DFT results

(010) 180° DW in polar Pca21-phase HfO2, with the tetragonal pattern reversed and the polar layers shifted by half a cell, at -1% biaxial strain across the polar axis by r2SCAN (remark: not checked against measurements; a lower form on the path isn't counted) → domain wall formation energy per unit area 307.5 mJ/m², coherent domain-wall motion barrier per step, with O kept in its cation tetrahedron 536.3 mJ/m²
the 180° domain wall on (11-20) in wurtzite ZnO, the armchair inversion boundary, at +1% biaxial strain across the polar axis by PBEsol (remark: not checked against measurements) → domain wall formation energy per unit area 172.9 mJ/m², Peierls barrier of the domain wall per unit area 114.1 mJ/m², polarisation difference between the two domains separated by the wall 162.2 μC/cm2